DFT results

At the ωB97M-V/SMD//B3LYP-D4 level, the aqueous cleavage of the Si-Si bond of SiH2(SiH3)-SiH3 (a cluster model of silicon) by OH⁻ (1 further explicit water, etchant at 1 mol/L, associative path) (remark: this method missed its lab check; with so few waters the separated reactants lie too high, so the etchant seems too reactive) shows an electronic energy of the reactant complex relative to the isolated reactants of -14.6 kJ/mol, an electronic energy of INT1 (adduct) relative to the isolated reactants of -42.1 kJ/mol, a TS2 electronic energy referenced to the free reactants (Si-Si bond-breaking step) of -32.1 kJ/mol, an E$_{el}$(INT2, bond cleaved, new group on the center) − E$_{el}$(separated reactants) of -36.4 kJ/mol, an electronic energy of TS3 (H transfer) relative to the separated reactants of -24.1 kJ/mol and a relative electronic energy of the product complex (separated reactants set to zero) of -120.2 kJ/mol. At the rev-vdW-DF2 level, dissociation of adsorbed NHNH into 2 adsorbed NH on Rh(100) (remark: this method missed its lab check) shows an activation energy (E$_{a}$) relative to the adsorbed reactant state of 0.84 eV and a TS energy vs. gas-phase reactant of -2.28 eV. According to optB86b-vdW on r2SCAN geometries, migration of the tantalum interstitial in molybdenum monocarbide (MoC) in P-6m2 (remark: not checked against measurements; a lower path may be missing) has a barrier to migration parallel to the (001) plane of 4.07 eV, an upper bound on the migration barrier for three-dimensional diffusion of 4.19 eV, a transition-state solution energy of Ta, highest saddle, vs. elemental bulk Ta of 12.31 eV and a direct interstitial hopping barrier (no intermediate substitutional configuration) of 3.60 eV. According to HSE, a scandium substitutional on silicon (Sc$_{\mathrm{Si}}$) in β-silicon nitride in P6$_{3}$/m (charge 0, spin 1/2, about Cs symmetry, nucleus: Si with 4 N at 1.71 to 1.74 Å, 1.74 Å from the atom with the most spin, the higher in isotropic coupling's size of 2 such) has an atomic spin population (Voronoi partitioning) of 0.000 electrons, a site-projected net spin of s character (PAW sphere) of -0.003 electrons, a p-orbital spin population in the atom's PAW sphere of -0.007 electrons and an integrated d spin density inside the atomic PAW sphere of 0.005 electrons. According to GGA-PBEsol, F randomly substituted for Si in nickel disilicide (NiSi$_{2}$) in Fm-3m (5.8 per 100 lattice sites, or 9% of the Si sites) (remark: many defects may have changed form on relaxing; not fully relaxed) has a typical nearest-neighbor distance d(F–F) of 2.80 angstrom, a typical distance d(F–Ni) to the closest Ni atom of 2.08 angstrom, a typical distance d(F–Si) to the closest Si atom of 1.75 angstrom, a typical nearest-neighbor distance d(Ni–Ni) of 3.66 angstrom, a typical distance d(Ni–Si) to the closest Si atom of 2.28 angstrom and a typical nearest-neighbor distance d(Si–Si) of 2.62 angstrom. According to HSE06 on r2SCAN geometries, a Zn atom (bonded to 4 O; 3.70 Å from the defect) at an O vacancy holding one H (charge -1; as H on metal; the missing O was bonded to 2 In, 1 Ga and 1 Zn; nearest metals In at 1.7 Å, Ga at 1.8 Å, Zn at 2.3 Å, In at 2.5 Å and Zn at 3.8 Å) in amorphous indium gallium zinc oxide with an atomic ratio of In:Ga:Zn = 4:1:1 (remark: such values missed their lab check; a learned potential made the glass; metals trap two of the electrons, and in HSE06 such forms are almost never as stable as charge +1) has a C_Q (e²qQ/h) of ⁶⁷Zn of 20.0 MHz. At the rev-vdW-DF2 with spin-orbit coupling level, parallel bilayer GaSe with AbbA BccB stacking (under a vertical pressure of 8 GPa, sites lettered from the bottom, anions in capitals) (remark: not checked against measurements) shows a difference in mean electrostatic potential at the atomic sites (upper layer minus lower) of -62.7 mV. At the HSE06 on r2SCAN geometries level, an O atom (bonded to 3 In and 1 Zn; 3.54 Å from the defect) at interstitial H (charge +1; as a hydroxyl; nearest metals In at 2.6 Å, In at 2.7 Å, In at 2.7 Å, Zn at 2.8 Å and In at 2.9 Å) in amorphous In-Zn-O with In:Zn = 2:1 (remark: such values missed their lab check; a learned potential made the glass; includes a lasting rearrangement of the glass) shows a ¹⁷O C_Q of 1.32 MHz. At the r²SCAN level, interstitial H in amorphous In-Al oxide (In:Al = 2:1) (charge -1, with H bonded to In at 1.76 Å, In at 2.12 Å, and 2.30 Å from the nearest O) (remark: a learned potential made the glass; this method's wavenumbers just missed their lab check) shows a highest hydrogen mode frequency, harmonic of 1680 cm^-1 and a net atomic charge of H from Bader analysis of -0.40 e. According to RPBE on r2SCAN geometries, a platinum substitutional on aluminum (Pt$_{\mathrm{Al}}$) in ScAl in Pm-3m (remark: not checked against measurements) has a heat of solution of platinum (references: bulk Pt and bulk Al) of -1.32 eV. At the ωB97X-D3(BJ) level, the gas-phase abstraction MoH2(EtCp)2 + H → MoH2(cyclo[C(CH2CH2)CHCHCHCH])(EtCp) + H2 shows a molar activation entropy from infinitely separated reactants along the doublet reaction path at 1 bar and 298 K of -98.6 J/(mol K) and a ΔE$_{ZPE}$ (doublet TS minus separated reactants) of -6.9 kJ/mol. According to PBE0-D3(BJ)/SMD//B3LYP-D4, the aqueous cleavage of the Si-O bond of Si(OH)3-OAl(OH)3⁻ (a cluster model of a silicate of Al) by water (helped by H3PO4) (3 further explicit waters, etchant at 1 mol/L, an alternative to the lowest path found, associative path) (remark: this method missed its lab check; the metal has fewer neighbors than in many solids, so may react far more easily than its film; the metal may hold too few waters; forms with a further bridge, which can be much lower, were left out) has a Gibbs free energy barrier at 25 °C (largest rise from the reactants or any preceding minimum) of 80.2 kJ/mol. According to r²SCAN, a tantalum–carbon defect pair (Ta$_{\mathrm{Hf}}$–C$_{\mathrm{O}}$) in HZO (HfZrO$_{4}$) in Pc (polar orthorhombic phase, Hf and Zr in alternate (001) planes, charge -3, on the O site with 2 Hf at 2.13 to 2.25 Å and 2 Zr at 2.13 to 2.26 Å) (remark: such values missed their lab check) has an initial-state O 1s BE shift vs. pristine bulk (one atom, 3.2 Å from defect center) of -0.49 eV, an initial-state O 1s BE shift vs. pristine bulk (one atom, 3.3 Å from defect center) of -0.50 eV, an initial-state O 1s BE shift vs. pristine bulk (one atom, 3.5 Å from defect center) of -0.38 eV, an initial-state O 1s BE shift vs. pristine bulk (one atom, 3.6 Å from defect center) of -0.46 eV and an initial-state O 1s BE shift vs. pristine bulk (one atom, 4.4 Å from defect center) of -0.59 eV. At the r²SCAN level, C_i near the SiO$_{2}$/4H-SiC(1-100) interface (1.0 Å into the amorphous SiO2 from interface 1, bonded to 1 C + 1 O at charge +2, bonded to 1 O at charge -2) (remark: one site in one model; shallow levels aren't counted; includes a wider rearrangement of the stack; its rebonding leaves an atom further out short of a bond) shows a q(E$_{F}$ = E$_{VBM}$), 4H-SiC of 1 e and a stable charge state for E$_{F}$ at the 4H-SiC conduction band minimum of -1 e. At the r²SCAN level, an O atom (bonded to 4 Ga; 2.84 Å from the defect) at an O vacancy with one H 3.5 Å away (charge -1; as H on metal; the missing O was bonded to 2 Ga and 1 Zn; the metals nearest to the vacant site are Ga at 1.3 Å, Ga at 1.8 Å, Zn at 2.1 Å, Ga at 3.2 Å and Ga at 3.5 Å) in amorphous Ga-Zn oxide (Ga:Zn = 2:1) (remark: not checked against measurements; a learned potential made the glass; metals trap two of the electrons; without the cell's charged background, about 0.2 eV higher per unit of positive charge; with the core hole its sign may differ) shows an initial-state O 1s core-level binding energy shift relative to the O average in the defect-free film of -0.56 eV and an O 1s binding energy shift without final-state effects, relative to the same atom in the absence of the defect of -0.21 eV. At the DD-RSH-CAM level, an iridium substitutional on gallium (Ir$_{\mathrm{Ga}}$) in GaAl$_{3}$P$_{4}$ in P-43m (an ordered alloy) shows a d$_{min}$(Ir–P), q = +2 of 2.26 angstrom, an off-center displacement of Ir (charge state +2) of 0.01 angstrom, a d$_{min}$(Ir–P), q = +1 of 2.28 angstrom, an off-center displacement of Ir (charge state +1) of 0.07 angstrom, a d$_{min}$(Ir–P), q = 0 of 2.30 angstrom and an off-center displacement of Ir (charge state 0) of 0.00 angstrom. At the PBEsol (partly with r2SCAN force constants) + T-matrix and Boltzmann transport level, Ca on C's site in 4H-SiC in P63mc (4H polytype, hexagonal (h) C site, charge +3, 1 unpaired electron, Ca relaxed off the site, no free-carrier scattering, 1e20 defects/cm³, averaged over directions) (remark: the same calculation in r2SCAN missed its lab check on dopants that give free carriers; the defect's scattering is probably a little low; leaves out scattering by the defect's spin or reorientation; may not be converged in the phonon mesh; rough, as its electronic state depends on the k-points) shows a κ$_{lat}$ at room temperature with boundary scattering (L = 20 nm) of 20.6 W m⁻¹ K⁻¹, a κ$_{lat}$ at room temperature with boundary scattering (L = 100 nm) of 38.3 W m⁻¹ K⁻¹ and a κ$_{lat}$ at room temperature with boundary scattering (L = 1000 nm) of 60.3 W m⁻¹ K⁻¹. At the HSE06 ΔSCF on r2SCAN+rVV10 geometries level, an F atom (in BF2; bonded to B) of reacted BF3 (split into BF2 (on Al and N) and F (on Al)) on bare AlN(10-10) (coverage 1.08 per nm²) (remark: not checked against measurements; other products may be lower) shows a F 1s binding energy shift relative to F bonded to B in gas-phase BF$_{3}$ of -2.32 eV. At the r2SCAN on HSE06 geometries level, an oxygen–oxygen defect pair (O$_{\mathrm{i}}$–O$_{\mathrm{i}}$) in A-type lanthanum oxide (charge -1, spin 1/2, about C1 symmetry, nucleus: O with 4 La at 2.34 to 2.42 Å and 1 O at 2.49 Å, 2.49 Å from the atom with the most spin) (remark: this charge is never the stable one) shows an electric quadrupole interaction constant eQV_zz/h of O-17 of -0.66 MHz and an atomic spin population (Voronoi partitioning) of 0.106 electrons. At the HSE level, S on O's site next to Zr on Hf's site in monoclinic HfO2 in P21/c (charge -1, spin 1/2, on the O site with 3 Hf at a mean 2.08 Å, about C1 symmetry, nucleus: Hf with 7 O at 2.05 to 2.26 Å, 5.6 Å from the atom with the most spin) shows an atomic spin population (Voronoi partitioning) of 0.002 electrons and an integrated d spin density inside the atomic PAW sphere of 0.002 electrons. At the HSE level, defect complex of N_O and F near the interface of amorphous HfO$_{2}$ on amorphous In$_{2}$O$_{3}$ (2.3 Å into the amorphous In2O3 from interface 1) (remark: one site in one model) shows a total spin magnetic moment (q = +4) of 0.00 μ_B. At the r2SCAN ΔSCF on r2SCAN+rVV10 geometries level, a C atom (bonded to 3 H and N; one of 2 alike) of intact adsorbed SiMe3(NMe2) on bare In0.5Ga0.5As(110) (coverage 0.69 per nm²) (remark: its lab check passed, but had no case like this; the alloy is an ordered stand-in) shows an E$_{B}$(C 1s) (adsorbate-free surface E$_{vac}$ = 0, calibrated to one experimental line) of 290.55 eV. At the PBE0-D3(BJ)//ωB97X-D3(BJ) level, the gas-phase reaction SiCl(CH$_{3}$)$_{3}$ + HI → SiClI(CH$_{3}$)$_{2}$ + CH$_{4}$ shows an enthalpy change of the reaction at 298 K of -84.3 kJ/mol. At the r²SCAN level, a single F atom inserted into amorphous Ti$_{47}$N$_{33}$O$_{20}$ (mean over cells, without zero-point energy) (remark: not checked against measurements; the glass itself settled at a saddle, which makes this unsure; a cell of the glass isn't fully settled; the settled glass's own saddles weren't calculated, which makes the barrier unsure; for H in metallic glasses such barriers are mostly above the measured ones; a learned potential made the glass) shows an activation energy Q$_{p}$ for permeation from gaseous F$_{2}$ on a per-atom basis of -2.35 eV. According to LAK on r2SCAN geometries, an In atom (bonded to 6 O at 2.13 to 2.34 Å) in amorphous In-Ga-O with In:Ga = 2:1 (defect-free, quenched sample 5) (remark: such values missed their lab check, which had only other elements; a learned potential made the glass) has a C_Q (e²qQ/h) of ¹¹⁵In of 141 MHz. According to GGA-PBEsol, a lone Ni ad-atom on Pd(100) has a closest Pd separation at the diffusion saddle point (lowest-barrier hop) of 2.30 angstrom, a Δz from the clean surface's topmost atom, at the saddle point of the hop with the lowest activation energy of 1.70 angstrom, an atoms-in-molecules (AIM) charge at the saddle point of the minimum-barrier hop of 0.25 e and a size of the adatom's Hirshfeld spin moment at the activated state of the easiest hop of 1.03 μ_B. According to GGA-PBEsol, V migration by the interstitial mechanism in C in Fd-3m (path: the lowest for long-range travel, charge +1) has a migration barrier of 3.02 eV. According to r2SCAN on r2SCAN+rVV10 geometries, an N atom (bonded to C and Ta, and to Ru of the surface) of intact adsorbed Ta(NtBu)(NEt2)3 on bare (0001)-oriented ruthenium surface (coverage 0.63 per nm²) has a net Bader charge of the nitrogen atom in the ground state of -1.19 e, a net Bader charge of the core-ionized nitrogen atom, core-hole charge included of -1.15 e and an increase in the adsorbate's Bader electron population with the core hole (an overestimate of the charge transfer) of 0.80. At the HSE level, Mg on Cu's site next to a vacancy of Cu in Cu2O in Pn-3m (in its lowest form at each charge) (remark: not checked against measurements) shows an Ω$_{rel}$ at q = 0 of -18.4 Å³, a (dE_f/dε_∥)_min over orientations, (001) biaxial strain, tension positive, q = 0 of 4 meV/%, an upper bound over defect orientations of the formation energy change per unit tensile biaxial strain in the (001) plane, defect charge 0 of 110 meV/%, a strain derivative of the defect formation energy for uniaxial stress along [110] (tensile strain positive), charge state 0, minimum over defect orientations of 1 meV/% and a maximum ∂E$_{form}$/∂ε over orientations, uniaxial tension along [110] with lateral relaxation, charge state 0 of 70 meV/%. At the LAK on r2SCAN geometries level, a Ga atom (bonded to 4 O; 3.36 Å from the defect) at an O vacancy (charge 0; the missing O was bonded to 1 In and 2 Ga; nearest metals Ga at 1.7 Å, In at 1.8 Å, Ga at 2.4 Å, Ga at 3.4 Å and Ga at 3.4 Å) in amorphous In-Ga oxide (In:Ga = 1:2) (remark: such values missed their lab check; a learned potential made the glass; it may ionize in a larger cell) shows a C_Q(⁷¹Ga) of 32.2 MHz. At the ωB97M-V//ωB97X-D3(BJ) level, the gas-phase dissociative electron attachment e⁻ + TeMe(OSiMe3) → TeMe⁻ + OSiMe3 (remark: not checked against measurements) shows a thermochemical threshold E$_{th}$(0 K) of 1.10 eV. According to ωB97X-D3(BJ), the transition state of the gas-phase abstraction Sc(N(CH3)2)3 + OH → Sc(CH3NCH2)(N(CH3)2)2 + H2O (doublet path) has an absolute value of the imaginary frequency of 1189 cm^-1, a r(Sc–O) for the extra bond linking the two reactants of 2.12 angstrom, a Sc–O Mayer BO (additional inter-reactant bond) of 0.52, a Σq_Hirshfeld (atoms of reactant 1) of 0.13 e and a summed atomic spin populations Σρ_spin of the reactant 1 fragment of 0.92.